Computed values

At the DFT-r2SCAN level, TiMo2Si2C5 (space group P3m1) shows an average DOS within approximately ±0.4 eV of the Fermi level of 0.478 states/eV per atom.